{"formula": "the gas-phase reaction GaBr3(OMe2) → GaBr3 + Me2O", "xc": "r2SCAN-D4//PBE0-D3(BJ)", "remark": "this method missed its lab check", "BDE_298 [kJ mol⁻¹]": 90.2}